Calculated properties

compound & space group & system & method & remark & result \\
\hline
HfO2 & Pca21 & Si on Hf's site next to interstitial O, charge -1, spin 1/2, about C1 symmetry, nucleus: Hf with 8 O at 2.12 to 2.44 Å, 2.26 Å from the atom with the most spin & DD-PBE0 on HSE06 geometries & this charge is never the stable one; the electron may be partly the host's own & net spin on the atom (in its Voronoi cell) -0.010 electrons \\
4H-SiC & P63mc & Si on C's site next to vanadium (V, which isn't a vacancy) on Si's site, 4H polytype, charge -1, spin 1, on the quasi-cubic site of C and the quasi-cubic site of Si, about C3v symmetry, nucleus: Si with 3 Si at 2.17 to 2.18 Å and 1 V at 2.28 Å, part of the defect, 2.28 Å from the atom with the most spin & DD-PBE0 on HSE06 geometries & - & net spin on the atom (in its Voronoi cell) 0.009 electrons \\
silicon (Si) & - & selenium–platinum complex ($\mathrm{Se_{Si}}$–$\mathrm{Pt_{Si}}$), charge +1, spin 1/2, about C1 symmetry, nucleus: Si with 4 Si at 2.35 to 2.36 Å, 5.93 Å from the atom with the most spin & DD-PBE0 on HSE06 geometries & sensitive to the k-mesh & net spin on the atom (in its Voronoi cell) 0.035 electrons \\
HZO (HfZrO$_4$) & Pc & antimony at the hafnium position, polar orthorhombic phase, Hf and Zr in alternate (001) planes, charge 0, spin 1/2, about C1 symmetry, nucleus: Hf with 7 O at 2.06 to 2.26 Å, 3.69 Å from the atom with the most spin & PBEsol on HSE06 geometries & this charge is never the stable one & net spin on the atom (in its Voronoi cell) 0.006 electrons \\
low quartz (silicon dioxide) & - & magnesium–hafnium complex ($\mathrm{Mg_{Si}}$–$\mathrm{Hf_{Si}}$), charge -1, spin 1/2, about C1 symmetry, nucleus: Si with 4 O at 1.61 to 1.65 Å, 4.15 Å from the atom with the most spin & r²SCAN on HSE06 geometries & HSE06, which gave the structure, may spread the hole too far & net spin on the atom (in its Voronoi cell) 0.000 electrons \\
beta-gallia & C2/m & palladium at the gallium position, charge -1, spin 1, on the Ga site with 6 O at a mean 2.00 Å, about Cs symmetry, nucleus: Ga with 4 O at 1.84 Å, 3.29 Å from the atom with the most spin & PBEsol on HSE06 geometries & - & net spin on the atom (in its Voronoi cell) 0.001 electrons \\
hexagonal La2O3 & P-3m1 & Zr on La's site next to a vacancy of O, charge 0, spin 1/2, on the O site with 4 La at a mean 2.39 Å, about Cs symmetry, nucleus: La with 7 O at 2.36 to 2.69 Å, 3.99 Å from the atom with the most spin, mean of 2 alike & r²SCAN on HSE06 geometries & this charge is never the stable one & net spin on the atom (in its Voronoi cell) 0.006 electrons \\
β-Si3N4 & P63/m & Rh on Si's site, charge -1, spin 1, about C1 symmetry, nucleus: Si with 4 N at 1.66 to 1.75 Å, 3.07 Å from the atom with the most spin & r²SCAN on HSE06 geometries & - & net spin on the atom (in its Voronoi cell) 0.012 electrons \\
cubic diamond (carbon) & - & vacancy–oxygen complex ($\mathrm{V_{C}}$–$\mathrm{O_{C}}$), charge +1, spin 1/2, about Cs symmetry, nucleus: C with 4 C at 1.53 to 1.55 Å, 2.42 Å from the atom with the most spin, mean of 2 alike, the lower in isotropic coupling's size of 2 such & r²SCAN on HSE06 geometries & may be spin-contaminated & net spin on the atom (in its Voronoi cell) 0.037 electrons \\
rutile SnO2 & P42/mnm & Zn on Sn's site, charge +2, spin 2, about C2v symmetry, nucleus: Sn with 6 O at 2.00 to 2.16 Å, 2.16 Å from the atom with the most spin, mean of 2 alike & r²SCAN on HSE06 geometries & a lower, rearranged state exists & net spin on the atom (in its Voronoi cell) -0.008 electrons \\
monoclinic zirconium oxide & P2$_1$/c & tantalum–hafnium complex ($\mathrm{Ta_{Zr}}$–$\mathrm{Hf_{Zr}}$), charge 0, spin 1/2, about C1 symmetry, nucleus: Hf with 7 O at 2.05 to 2.26 Å, part of the defect, 3.45 Å from the atom with the most spin & r²SCAN on HSE06 geometries & - & net spin on the atom (in its Voronoi cell) 0.000 electrons \\
gallium(III) arsenide (GaAs) & - & chromium at the gallium position, charge -1, spin 2, about Cs symmetry, nucleus: Ga with 4 As at 2.44 to 2.47 Å, 3.99 Å from the atom with the most spin, mean of 4 alike & hybrid DFT (HSE06) & - & net spin on the atom (in its Voronoi cell) 0.009 electrons; net s spin on the atom (in its PAW sphere) 0.005 electrons; net p spin on the atom (in its PAW sphere) 0.004 electrons \\